DFT results

We ran r²SCAN-L on Y5BSe4 (I4/m) and found that its density of states within about 0.4 eV of the Fermi energy is 0.350 states/eV per atom.
We ran PBEsol on the (001) facet of BaZnCl4 (Pbcn) (t_film = 3.4 Å) and found that its calculated direct band gap is 4.669 eV.
We ran HISS on a neutral Cr-on-Mg antisite in Mg2CrMn3S8 (R-3m) (28-atom cell) and found that its total spin magnetic moment of the cell is 34 μB and its maximum spin magnetic moment on a single atom is 4.050 μB.
We ran r²SCAN on the Pd(Pt)× defect (site 1 of 4) in Pt9Pd2Au (P4/mmm) (24-atom simulation cell) and found that its density of states within about 0.4 eV of the Fermi energy is 1.400 states/eV per atom.
When the V(Mn)× defect (site 2 of 2) in Mn3PtN (P-4m2) (40-atom simulation cell) is calculated with PBEsol, the mean outward NN displacement Δr around the defect is -0.002 Å and the max. displacement of host atoms is 0.080 Å.
When the (110) facet of BaGeAs2 (I-42d) (t_film = 15.8 Å) is calculated with HSE06, the mean nearest-neighbour (NN) spacing is 2.613 Å, the film thickness measured between the outermost atomic centers is 14.46 Å and the shortest interatomic distance is 2.276 Å.
When Ti substituting for Bi in Bi4Si3O12 (I-43d) (1 in 8) is calculated with r²SCAN, the total spin magnetic moment of the cell is 1 μB and the maximum spin magnetic moment on a single atom is 0.707 μB.
We ran PBEsol+SOC on a neutral Mn vacancy (site 2 of 2) in Mn3O4 (I41/a) (28-atom cell) and found that its total spin magnetic moment of the cell is 4.998 μB, its maximum spin magnetic moment on a single atom is 4.174 μB and its maximum on-site orbital magnetic moment (absolute value) is 0.019 μB.
When the Ag(Au) defect in Mg2AuSn (P4/mmm) (sublattice concentration 1/8) is calculated with LDA, the density of states within about 0.4 eV of the Fermi energy is 0.337 states/eV per atom.
When the (111) facet of SrTl3 (Pm-3m) (t_film = 8.4 Å) is calculated with optB88-vdW, the work function is 3.53 eV.
When Hf3Pd4Ge2Si2 (C2/m) is calculated with vdW-DF-C09, the density of states within about 0.4 eV of the Fermi energy is 0.330 states/eV per atom.
When ScZrRuGa (P4mm) is calculated with BEEF-vdW, the density of states within about 0.4 eV of the Fermi energy is 0.447 states/eV per atom.
When the V(Bi)× defect in Hf6SiBi2 (P31m) (27-atom simulation cell) is calculated with PBEsol, the density of states within about 0.4 eV of the Fermi energy is 0.621 states/eV per atom.
We ran r²SCAN on Br substituting for O in CaAcOsO6 (P312) (1 in 18) (remark: doubtful: two programs disagree under PBEsol) and found that its maximum spin magnetic moment on a single atom is 1.165 μB.
We ran r²SCAN+D3(BJ) on the P(Ge) defect (next to 2 Ge and 2 Sn) in SnGe4C (I-4m2) (sublattice concentration 1/20) and found that its density of states within about 0.4 eV of the Fermi energy is 0.155 states/eV per atom.
We ran HSE06 on the (010) surface of PtPd5GeSi2 (Amm2) (11.2 Å film) and found that its calculated VBM–CBM gap is 0.00 eV.